amorphous La2O3 on amorphous SiO2, mean line of the regular O atoms inside the amorphous La2O3 in a stack; PBEsol on HSE06 geometries (remark: one small model of the interface); standard deviation of the initial-state O 1s core-level shift across atoms 0.16 eV
SiO2/Si0.5Ge0.5(001) system with the in-plane lattice parameter fixed to that of Si, mean line of the regular O atoms inside the amorphous SiO2 in a stack; PBEsol on HSE06 geometries (remark: one small model of the interface; the alloy is an ordered stand-in); standard deviation of the initial-state O 1s core-level shift across atoms 0.15 eV
a-InGaZnO (In:Ga:Zn = 2:1:2), 91 O atoms, non-defective cell, melt-quench realization 2; r2SCAN meta-GGA (remark: not checked against measurements; a learned potential made the glass); standard deviation of the initial-state O 1s core-level shift across atoms 0.34 eV; minimum minus mean O 1s binding energy in the initial-state approximation -0.89 eV; highest initial-state O 1s binding energy minus the mean for the same atoms 0.90 eV
HfO2/SiO2/Si(110), mean line of the regular O atoms inside the amorphous HfO2 in a stack; PBEsol on HSE06 geometries (remark: one small model of the interface); standard deviation of the initial-state O 1s core-level shift across atoms 0.32 eV
amorphous In-Ga oxide (In:Ga = 3:1), 108 O atoms, defect-free, quenched sample 4; r2SCAN meta-GGA (remark: not checked against measurements; a learned potential made the glass); standard deviation of the initial-state O 1s core-level shift across atoms 0.33 eV; minimum minus mean O 1s binding energy in the initial-state approximation -0.73 eV; highest initial-state O 1s binding energy minus the mean for the same atoms 0.73 eV
a-InGaZnO (In:Ga:Zn = 1:3:6), 84 O atoms, non-defective cell, melt-quench realization 1; r2SCAN meta-GGA (remark: not checked against measurements; a learned potential made the glass); standard deviation of the initial-state O 1s core-level shift across atoms 0.37 eV; minimum minus mean O 1s binding energy in the initial-state approximation -1.21 eV; highest initial-state O 1s binding energy minus the mean for the same atoms 0.93 eV
bilayer of a-Al2O3 on top of a-InGaZn4O7, mean line of the regular O atoms inside the amorphous Al2O3 in a stack; PBEsol on HSE06 geometries (remark: one small model of the interface); standard deviation of the initial-state O 1s core-level shift across atoms 0.35 eV
amorphous In-Zn oxide (In:Zn = 1:3), 81 O atoms, defect-free, quenched sample 3; r2SCAN meta-GGA (remark: not checked against measurements; a learned potential made the glass); standard deviation of the initial-state O 1s core-level shift across atoms 0.30 eV; minimum minus mean O 1s binding energy in the initial-state approximation -0.69 eV; highest initial-state O 1s binding energy minus the mean for the same atoms 0.59 eV